B2 CoFe (space group Pm-3m), (110) surface, 10.1 Å film by DFT (LDA) -> DOS within ~0.2 eV of EF 0.777 states/eV per atom, spin polarization P close to the Fermi level -57.10 %, maximum spin magnetic moment on a single atom 2.794 Bohr magnetons
RhCo (space group P6̄m2), (112̄0) facet, 4.0 Å film by DFT-PBE -> DOS within ~0.2 eV of EF 1.351 states/eV per atom, spin polarization P close to the Fermi level -21.19 %, maximum spin magnetic moment on a single atom 2.048 Bohr magnetons
rock salt hafnium(IV) carbide (space group Fm3̄m), (110) facet, 13.0 Å film by DFT-r2SCAN -> DOS within ~0.2 eV of EF 0.262 states/eV per atom
trichromium silicide (space group Fm3̄m) by vdW-DF-cx -> DOS within ~0.2 eV of EF 0.900 states/eV per atom, Fermi velocity averaged over the Fermi surface 2.954 10⁵ m/s, spin polarization P close to the Fermi level -2.41 %, maximum spin magnetic moment on a single atom 0.455 Bohr magnetons
MoSi₂C₃ (space group Imm2), (010) facet, 4.8 Å film by DFT-PBEsol -> DOS within ~0.2 eV of EF 0.156 states/eV per atom
chromium tetraboride (space group Immm) by DFT-r2SCAN -> DOS within ~0.2 eV of EF 0.090 states/eV per atom
scandium monogermanide (space group Cmcm), (110) facet, 11.1 Å film by DFT (LDA) -> DOS within ~0.2 eV of EF 0.557 states/eV per atom
TiIrSi₂ (space group Pmn2₁), (100) facet, 3.9 Å film by DFT-PBE -> DOS within ~0.2 eV of EF 0.935 states/eV per atom
AuCuSn8 (space group C222), (010) surface, 11.8 Å film by DFT-PBE (remark: doubtful) -> DOS within ~0.2 eV of EF 0.521 states/eV per atom
Nb2SC MAX phase (space group P63/mmc), (11-20) surface, 4.9 Å film by DFT-r2SCAN -> DOS within ~0.2 eV of EF 0.441 states/eV per atom
Ni₂GeSi (space group Pmc2₁), (010) facet, 11.2 Å film by DFT-PBEsol -> DOS within ~0.2 eV of EF 0.496 states/eV per atom
rock salt titanium(IV) carbide (space group Fm3̄m), (001) facet, 10.7 Å film by vdW-DF-C09 -> DOS within ~0.2 eV of EF 0.158 states/eV per atom
tetragonal barium iron arsenide by DFT-PBE -> DOS within ~0.2 eV of EF 0.619 states/eV per atom
ThAg₂ (space group P6/mmm) by DFT-PBEsol (remark: doubtful) -> DOS within ~0.2 eV of EF 0.545 states/eV per atom
Pt₃Au (space group C2/c) by DFT-PBEsol -> DOS within ~0.2 eV of EF 1.245 states/eV per atom
TaNb (space group Cmmm) by AM05 -> DOS within ~0.2 eV of EF 1.365 states/eV per atom, Fermi velocity averaged over the Fermi surface 5.424 10⁵ m/s